Pb5S4Te in R-3m, rhombohedral
functional: r²SCAN+rVV10
theoretical smallest valence-to-conduction band gap at the same k-point: 0.658 eV

TaHfMo4 in P-3m1, trigonal
functional: GAM
V/N: 17 Å³/atom

Sc3GaAl3Ge2 in P-62m, hexagonal
functional: AM05
V/N: 17 Å³/atom

high-temperature tetragonal niobium oxide phosphate, ε_biax = +1.6% in the (100) plane, all other strains zero
functional: DD-RSH-CAM
theoretical smallest valence-to-conduction band gap at the same k-point: 7.018 eV

Cu2CdSnSTe3 in Cm, monoclinic, at p = 1 GPa
functional: GGA-PBEsol
N(E) within ~0.2 eV of E_F: 0.048 states/eV per atom

perovskite rubidium calcium hydride
functional: AFQMC
compression modulus: 29 GPa

HfSn4S6Se4 in P3m1, trigonal, +0.75% (0001) biaxial strain
functional: HSE06+D3(BJ)
theoretical E_g: 1.1 eV

GeSnSSe in Cm, monoclinic
functional: vdW-DF3-opt1
theoretical E_g: 0.6 eV

NbMoCu6 in P4/mmm, tetragonal
functional: GGA-PBEsol
second-order elastic constant C33: 214.6 GPa
second-order elastic constant C44: 119.9 GPa
Poisson's ratio (Voigt–Reuss–Hill average): 0.362
longitudinal acoustic velocity (polycrystalline average): 5.380 km s⁻¹
shear sound speed (polycrystalline): 2.501 km s⁻¹
Debye temperature (elastic): 359.8 K

LaZrSbO6 in P312
functional: GGA-PBEsol
G_H: 53.14 GPa
E_Hill: 140.8 GPa
second-order elastic constant C11: 246.3 GPa
second-order elastic constant C12: 126.7 GPa
second-order elastic constant C13: 94.01 GPa

Cd2WMoN4 in P-6m2
functional: HSE
theoretical E_g: 0.0 eV

Cr7Al2 in P-3m1, trigonal
functional: DFT-LDA
remark: doubtful: it includes the strain energy of another functional's geometry
formation energy per atom: 0.0 eV atom⁻¹

AuGaSe2 in I-42d
functional: HSE
remark: doubtful: the gap is so narrow that the bands may be inverted
electron effective mass m*: 0.04 m₀

YWO4 in Cmmm, orthorhombic
functional: r²SCAN
N(E) within ~0.2 eV of E_F: 0.404 states/eV per atom

calcium metatantalate in P4/mmm, tetragonal, using the SrTa2O6 cell parameters
functional: HSE
theoretical smallest valence-to-conduction band gap at the same k-point: 4.176 eV

SrAg2GaSi in I4mm
functional: GGA-PBEsol
intrinsic resistivity at 300 K: 14 μΩ-cm